DFT results

With PET-OMat-S (machine-learned potential), we obtain for ordered Hf0.5Zr0.5W2 (space group F-43m, cubic) an E_f of -0.1 eV atom⁻¹. Calculations on Zn2SSe (space group P3m1) (at 2 GPa) with DFT (LDA) yield an atomic volume of 20 A^3/atom.